{"formula": "Ruddlesden-Popper Sr2HfO4", "case": "(001) film at +2% biaxial strain, space group P42/ncm", "xc": "r²SCAN+rVV10", "remark": "not checked against measurements", "effective coordination number of Hf": 6, "largest displacement of Hf from its ideal site [Å]": 0.00, "largest displacement of O from its ideal site [Å]": 0.43}